We ran optB88-vdW//r²SCAN+rVV10 on the reaction Ru(EtCp)2 → Ru(EtCp)* + EtCp* (Ru(EtCp)2 = bis(ethylcyclopentadienyl)ruthenium) on bare TiN(100) (1.16 nm² cell) (remark: r2SCAN+rVV10 missed its lab check on barriers; a structure isn't fully relaxed) and found that its ETS relative to the separated reactants is 0.94 eV.
We ran HSE06 on the V_Ga-Hᵢ complex in wurtzite GaN [#186] (spin-3/2 center with charge +1, near-Cs symmetry) (remark: a state with opposed spins is lower; the ground state is unsure) and found that its total gallium spin population is -0.03 electrons, its total hydrogen spin population is 0.04 electrons and its total nitrogen spin population is 2.99 electrons.